Computed values

- Os-Al compound OsAl (Pm-3m), Sb diffusion via vacancies, on the Al sublattice, in a pair with one Al vacancy: PBEsol on r2SCAN geometries (remark: not checked against measurements; in the lowest pair an atom of Os has filled the Al vacancy and left its own site empty) solute-vacancy binding energy (positive if they attract) 0.42 eV
- Ni2Al3 (P-3m1), Ta migration by the vacancy mechanism, on Al's site, paired with a vacancy of Al: PBEsol on r2SCAN geometries (remark: not checked against measurements) solute-vacancy binding energy (positive if they attract) 0.33 eV